- Au2SiBi2 (space group P21/m): PBEsol+D3 calculated band gap E_g 0.00 eV